DFT results

Calculations on a (11-20) slab of KScO$_2$ [P6$_3$/mmc, #194] (8.0 Å thick film) with r2SCAN meta-GGA yield an electron affinity (EA) of 0.7 eV.
With DFT-LDA, we obtain for the neutral Si vacancy (site 2 of 2) in β-B$_3$Si (B-rich case, periodic cell with 32 atoms) (remark: doubtful: it includes the strain energy of another functional's geometry) an E$_f$ of 3.4 eV.
Calculations on HfWTi$_2$O$_8$ [C222, #21] with HISS yield a largest on-site spin moment of 0.581 Bohr magnetons.
With GGA-PBEsol, we obtain for Sc5MnCu4 [P4/mmm] a v$_t$ (polycrystal) of 2.732 km/s and an elastic Debye temperature θ$_D$ of 358.8 K.